| compound | functional | d_min(C–Ru), adsorbate C to surface Ru [Å] | d_min(H–Ru), adsorbate H to surface Ru [Å] | d_min(O–Ru), adsorbate O to surface Ru [Å] | C-H bond length of the adsorbed species [Å] | max. C-C bond length (adsorbate) [Å] | C-O bond length of the adsorbed species [Å] |
|---|---|---|---|---|---|---|---|
| cyclic C(CHCH)CH(O)CHCHCHCH adsorbed on the Ru(10-15) surface | rev-vdW-DF2 | 2.09 | 1.97 | 1.97 | 1.24 | 1.54 | 1.42 |